amorphous In-Ga-Zn oxide (In:Ga:Zn = 1:4:1), In atom (bonded to 5 O; to 6 O without the defect; 3.15 Å from the defect) at interstitial H (charge +1; as a hydroxyl; nearest metals Ga at 2.4 Å, Ga at 2.4 Å, Zn at 2.4 Å, Ga at 2.8 Å and Zn at 3.1 Å) by r2SCAN (remark: such values missed their lab check, which had only other elements; a learned potential made the glass) => C_Q(¹¹⁵In) 205 MHz, η_Q 0.58
polar orthorhombic (Pca21) ZrO2 with La on 6.25% of the cation sites and W on 3.12% of the cation sites, fully relaxed, one Zr29La2WO64 SQS, uniform shift-across (SA) switching path through Pbcm, O passing through the cation planes by r²SCAN+rVV10 => anion switching displacement relative to the cations (mean) 0.717 Å, effective anion charge averaged over the switching path -2.02 e
pristine copper (100) substrate, surface Cu atom (bonded to 8 Cu, and to Cl of the adsorbate; 0.1 Å above the adsorbate-free surface's top heavy atom; one of 3 alike) beside reacted HCl (split into Cl (on Cu) and H (on Cu)), surface coverage 0.99 nm⁻² by PBEsol ΔSCF on r²SCAN+rVV10 geometries (remark: other products may be lower) => Cu 2p3/2 BE (vs. E_F, one-point calibration to experiment) 932.49 eV, Cu 2p3/2 binding energy shift relative to the substrate peak -0.32 eV
monoclinic HfO2 [P21/c], S on the O site adjacent to Nb on the Hf site, charge +1, on the O site with 3 Hf at 2.04 to 2.14 Å, atom: S with 1 Nb at 2.32 Å, 4 Hf at 2.41 to 3.19 Å and 9 O at 2.64 to 2.99 Å, part of the defect by r²SCAN ΔSCF (remark: such values missed their lab check, which had only other elements) => S 2p core-level binding energy shift relative to substitutional S on the O site in charge state 0 0.49 eV, initial-state contribution to the S 2p core-level shift relative to substitutional S on the O site in charge state 0 0.64 eV, final-state screening term in ΔE_B(S 2p) relative to S_O(q = 0) -0.15 eV
CNb [Fm-3m], vacancy-mediated migration of Zr, replacing niobium, with a niobium-site vacancy as its partner by r2SCAN => net Bader charge of the Zr atom in the transition state 1.93 e, m_Zr at the TS 0 Bohr magnetons, relaxation volume at the saddle point 5.9 Å^3, minimum Zr-C distance at the transition state 2.02 Å
the aqueous equilibrium [Ca(C2H7O7P2)(H2O)5]⁺ ⇌ [Ca(C2H6O7P2)(H2O)5] + H⁺, ligand, in any protonation state: 1-hydroxyethane-1,1-diphosphonate by r²SCAN-D4/SMD//B3LYP-D4 with 12 explicit outer waters (remark: the same calculation in ωB97M-V/SMD missed its lab check; the method's mean absolute error on like measurements is 2.6 log units) => pK_a at 25 °C 0.4
dissociation of adsorbed SiH2Cl2 into adsorbed SiHCl2 and H on CO-precovered Ni/Si-terminated NiSi(111) (8.6 CO/nm²), 1.16 nm² surface supercell by r²SCAN+rVV10//rev-vdW-DF2 (remark: the same calculation in rev-vdW-DF2 missed its lab check on clean surfaces' barriers; the surface itself rearranges; the barrier may be too high, as the path starts above the reactants' lowest state) => E_TS − E_IS, with the adsorbed reactant as initial state 1.47 eV
fluorinated m-ZrO2(001) (7.5 bridging F nm⁻²) after exchange of 1.9 O nm⁻² for 2 F apiece, reaction O(surface) + 2 HF(g) → 2 F(surface) + H2O(g), surface unit cell of 1.07 nm² by RPBE//r²SCAN+rVV10 (remark: not checked against measurements; a rebuilt layer, which a real surface needn't reach) => average ΔE of reaction over the coverage range from zero to the present coverage -1.25 eV, mean ΔE_rxn from 0.9 nm⁻² up to this coverage -1.22 eV
AlSb [F-43m], (111) coherent twin boundary, rotational twin by HSE06 on r²SCAN geometries (remark: not checked against measurements) => fault energy per unit area 12.3 mJ/m²
wurtzite-structure AlN containing 4.17 at.% boron and 4.17 at.% lutetium relative to total cations, no applied stress, one quasirandom Al44B2Lu2N48 supercell, lowest-energy route found for polarity inversion of 48 f.u., path unconstrained by r²SCAN+rVV10 => volume per cation at the transition state 21.18 Å^3, c/a ratio at the transition state 1.595, theoretical bandgap energy (at the transition state) 4.2 eV
Si2Ti [Fddd], interstitial S, S kicks out one Si and occupies its site, S2 partial pressure of 1 bar, neglecting compound formation by PBEsol on rescaled r²SCAN geometries (remark: not checked against measurements; the lowest interstitial has a host atom off its site, which may take a high barrier to reach) => log₁₀ solubility of S (S/host atomic ratio) at 400 °C -15.8, log₁₀ solubility of S (S/host atomic ratio) at 800 °C -11.4
CW2 [P-31m], Rh on the C site, most favorable crystallographically distinct site, rich conditions limited only by the pure elements or spontaneous vacancies, no other intermetallics or compounds included by PBEsol on r²SCAN geometries (remark: not checked against measurements) => heat of solution of bulk rhodium at the W-rich limit 4.28 eV, heat of solution of bulk rhodium at the C-rich limit 4.49 eV
β-Ga2O3, Fe on the Ga site adjacent to Al on the Ga site, charge 0, spin 5/2, on the Ga site with 6 O at a mean 2.00 Å and the Ga site with 6 O at a mean 2.00 Å, about C1 symmetry, nucleus: Ga with 4 O at 1.83 to 1.86 Å, 3.3 Å from the atom with the most spin by DD-PBE0 on HSE06 geometries => nuclear quadrupole coupling constant (NQCC) of gallium-69 14.7 MHz, integrated spin magnetization in the atom's Voronoi volume 0.005 electrons
hexagonal GaN, Mn on the Ga site adjacent to B on the Ga site, charge 0, C1 symmetry, local vibrational mode: the 2nd highest of 9 by PBEsol at r²SCAN's lattice (remark: may lie within the host's longitudinal optical band) => harm. freq. 740 cm^-1
reaction Ru(dmbd)(CO)3(g) + 17/3 O3(g) → Ru(s) + 6 CO2(g) + 3 CO(g) + 5 H2O(g), dmbd: 2,3-dimethylbutadiene by rev-vdW-DF2 (remark: this method missed its lab check, putting depositions too far uphill) => reaction energy from total electronic energies -39.72 eV, Gibbs free energy of reaction at 200 °C and 1 bar partial pressure of each gas -44.56 eV, Gibbs free energy of reaction at 300 °C and 1 bar partial pressure of each gas -45.57 eV, Gibbs free energy of reaction at 400 °C and 1 bar partial pressure of each gas -46.58 eV
zinc-blende GaP, interstitial H adjacent to a vacancy on the P sublattice, charge +1, spin 1/2, about Cs symmetry, nucleus: Ga with 3 P at 2.31 to 2.32 Å, 4.03 Å from the atom with the most spin, mean of 2 alike by HSE06 (remark: this charge is never the stable one; the isotropic part lacks core polarization) => isotropic hyperfine parameter a(⁶⁹Ga) 52.1 MHz, axial hyperfine coupling constant b of ⁶⁹Ga (with A∥ = a + 2b) 15.0 MHz